Zr3S3Se2Te (Cm) / r2SCAN+D3(BJ) / V/N 25 A^3/atom
TiBi2CaO6 (R3), Hf substitutional on Bi (3-fold site), substitution level 1/6 / PBEsol / total spin magnetic moment of the cell 1 μ_B / maximum atom-resolved spin moment 0.359 μ_B